Q: What does r2SCAN+U+rVV10 give for In2TiCl5 (Cm)?
A: The m* of holes at 19° from the normal to (001) is 2.9 m_e, the m*_h,b is 8.2 m_e and the m_h* (19° from a) is 11 m_e.

Q: What does r²SCAN give for K3Ir2O6 (R-3)?
A: The effective hole mass along the crystallographic c axis is 0.41 m_e.

Task: estimate the r2SCAN+U result for Ca3Mn2Ge3O12 garnet (I41/a, tetragonal).
Answer: hole effective mass m_h* in the (001) plane 21 m_e and effective hole mass along the crystallographic c axis 37 m_e

Q: What does r2SCAN+rVV10 give for tetragonal Rb2USe2Br2 (I4/mmm, tetragonal)?
A: The hole effective mass m_h* in the (001) plane is 5.5 m_e.